Computed values

Task: estimate the transition-state theory on r2SCAN+rVV10 result for the reaction O-H* + hexyne → O-(hexyne·H)* (hexyne = 3-hexyne) on amorphous SiO2 surface with an OH density of 4.1 nm⁻² (1.45 nm² cell, gas at 10 Pa) (remark: this method missed its lab check on sticking probabilities; one patch of a glass that a learned potential made; the slab has a lower form).
Answer: Ea(from adsorbed state, 250 °C) in the Arrhenius rate law 1.41 eV, log10(ν / s⁻¹) of the reaction out of the adsorbed state at 250 °C 11.0, log10 of the first-order rate constant for reaction of the adsorbed species, in s⁻¹, at 250 °C -2.6, log10 kr (reverse reaction, kr in s⁻¹) at 250 °C -6.9 and log10 of the reactive sticking coefficient at 250 °C -11.7

Task: estimate the transition-state theory on rev-vdW-DF2//r2SCAN+rVV10 result for the reaction BuNH2 → C4H11N* (in which the surface's N-Si bond parts; BuNH2 = butylamine) on amorphous Si3N4 film surface with NH2 and NH site densities of 4.3 and 4.3 nm⁻², respectively (1.16 nm² cell, gas at 10 Pa) (remark: this method missed its lab check on sticking probabilities; its edge-sharing tetrahedra may be unusually reactive; one patch of a glass that a learned potential made; the slab has a lower form).
Answer: Ea(from adsorbed state, 250 °C) in the Arrhenius rate law 0.96 eV, log10 of the first-order rate constant for reaction of the adsorbed species, in s⁻¹, at 250 °C 4.0 and log10 of the forward turnover frequency in s⁻¹ at 250 °C, neglecting the reverse reaction -3.5